Calculated properties

SevenNet-l3i5+D3(BJ) (machine-learned potential) predicts that Ge3As4 (space group I-43d) (under biaxial strain of -0.8% in the (001) plane) (remark: without LO-TO splitting) has a highest-frequency Γ mode without LO–TO splitting of 236 cm^-1.
PBE gives CuAl (space group P-6m2) (uniaxial [0001] strain of -0.75%) a minimum optical phonon frequency ω_min at the Γ point (imaginary modes negative) of 175.2 cm^-1.
LDA predicts that FeNiO2 (space group Imma) (remark: doubtful: it includes the strain energy of another functional's geometry) has a formation enthalpy of -0.9 eV/atom.
PBE+U predicts that Ti2VO5 (space group Cmcm) has a largest single-site spin moment (m_max) of 2.320 Bohr magnetons.
PBE predicts that Hf3SiO8 (space group P2/m) (pressurized to 3 GPa) has a conduction-band effective mass of 0.62 m₀.
PET-MAD-S 1.6+D3(BJ) (machine-learned potential) predicts that AgGaSTe (space group R3m) has a B_0 of 48 GPa.
PBE+D3(BJ) gives zirconium(IV) sulfide (ZrS2) (space group P-3m1) a unit cell dimension a of 3.633 Å, a c lattice constant of 5.717 Å, a theoretical density of 3.947 g/cm3 and an average distance from each atom to its closest neighbor of 2.557 Å. As measured, ZrS2 (P-3m1) has a = 3.68, c = 5.85 Å (CdI2 type) and a density of 3.87 g/cm³ (C6 (CdI2 type), 298 K).
HSE06 gives ZrTi2GeO8 (space group P2) (uniaxial [010] strain of +3%) a calculated lowest direct band-gap energy E_dir of 4.167 eV.
r2SCAN gives HfWO5 (space group Pmn2_1) (under biaxial strain of +2% in the (100) plane) a directional harmonic mean hole mass ⟨1/m_h*⟩⁻¹ of 1.540 m₀ and an average in-plane normal stress (+ tensile, − compressive) of 6.357 GPa.
SevenNet-0 (machine-learned potential) predicts that In6Se7 (space group P2_1/m) has a formation enthalpy of -0.5 eV/atom.
rev-vdW-DF2 gives InScAsCl (space group R3m) (pressurized to 4 GPa) a V/N of 26 Å³/atom.
PBE+D3(BJ) gives CuAuBr2 (space group P3m1) a theoretical density of 7.608 g/cm3, an average distance from each atom to its closest neighbor of 2.625 Å, a unit cell dimension a of 3.848 Å, a c lattice constant of 14.31 Å and an average of the 7 shortest interatomic distances from the Cu site of 2.540 Å.